DFT results

ZrMnKSe3 (No. 63)
functional: r²SCAN+rVV10
magnetic moment: 0.67 μ_B/atom

MgAg2Cl5 (No. 12)
functional: r²SCAN+rVV10
magnetic moment: 0.00 μ_B/atom

Sc6FeTe2 (P-62m)
functional: r2SCAN meta-GGA
magnetic moment: 0.24 μ_B/atom

Zn3CaFr2F12 (No. 166)
functional: r2SCAN meta-GGA
magnetic moment: 0.11 μ_B/atom

GaPt6Ni (No. 123)
functional: r2SCAN meta-GGA
magnetic moment: 0.00 μ_B/atom

RuHg3O2F6 (No. 164)
functional: r²SCAN+rVV10
magnetic moment: 0.00 μ_B/atom

SnV3C2 (No. 194)
functional: r2SCAN meta-GGA
magnetic moment: 0.00 μ_B/atom

LaMo3B4O12 (No. 155)
functional: r²SCAN+U
magnetic moment: 0.00 μ_B/atom

OsRbBr6 (No. 166)
functional: r²SCAN+rVV10
magnetic moment: 0.00 μ_B/atom

Zn2Eu2O2SeS (No. 156)
functional: r2SCAN meta-GGA
magnetic moment: 1.75 μ_B/atom

TiCoTe2 (No. 64)
functional: r²SCAN+rVV10
magnetic moment: 0.24 μ_B/atom

VFeMgO4 (No. 76)
functional: r²SCAN+U
magnetic moment: 0.43 μ_B/atom

IrCoCaAs2 (No. 119)
functional: r2SCAN meta-GGA
magnetic moment: 0.00 μ_B/atom

Ni2Rb2PoO6 (No. 12)
functional: r²SCAN+U
magnetic moment: 0.00 μ_B/atom

Mn3K4F12 (No. 141)
functional: r²SCAN+U
magnetic moment: 0.00 μ_B/atom

PuPd (Pnma)
functional: r2SCAN meta-GGA
magnetic moment: 2.78 μ_B/atom

Cu3ZnP4O14 (No. 14)
functional: r²SCAN+U
magnetic moment: 0.00 μ_B/atom

Ruddlesden-Popper Cu2K3F7
functional: r²SCAN+U
magnetic moment: 0.00 μ_B/atom

HfFeB4 (Cmmm)
functional: r2SCAN meta-GGA
magnetic moment: 0.00 μ_B/atom

IrP2O7 (No. 2)
functional: r2SCAN meta-GGA
magnetic moment: 0.00 μ_B/atom

NiAsO2 (No. 166)
functional: r²SCAN+U
magnetic moment: 0.44 μ_B/atom

MnRbI2Br (No. 108)
functional: r²SCAN+U+rVV10
magnetic moment: 0.00 μ_B/atom

FeNiFrF6 (No. 74)
functional: r²SCAN+U
magnetic moment: 0.33 μ_B/atom

Zr11Pt4Zn9 (Cmmm)
functional: r2SCAN meta-GGA
magnetic moment: 0.05 μ_B/atom